Simulation summary

| Formula | Symmetry | Case | Method | Remark | (-2/-3) triple acceptor level above the valence band [eV] | (-2/-3) triple acceptor level below the conduction band [eV] |
|---|---|---|---|---|---|---|
| monoclinic ZrO2 | P2_1/c | complex formed by the oxygen self-interstitial and a niobium atom occupying a zirconium lattice site (O(i)–Nb(Zr)) | HSE06 | Nb_Zr–O_i(-3) is lower with its parts further apart; the host may rearrange around Nb_Zr–O_i(-3) | 4.99 | 0.22 |